| crystal | space group | case | method | remark | result |
|---|---|---|---|---|---|
| Fe<sub>2</sub>Si (diiron silicide) | P-3m1, no. 164 | niobium substituting for iron (next to 2 Fe and 6 Si), on 1 of 24 sublattice sites | r2SCAN | doubtful | mean density of states in a window of roughly ±0.4 eV centred on E<sub>F</sub> 0.570 states/eV per atom; spin polarisation of the electronic states near the Fermi level -5.41 %; M<sub>tot</sub> per cell 34.9 μ_B; highest spin moment of any atom 2.796 μ_B |
| In<sub>8</sub>Te<sub>2</sub>Se<sub>3</sub>S<sub>3</sub> | - | sheet | r2SCAN | doubtful | electron affinity 4.15 eV |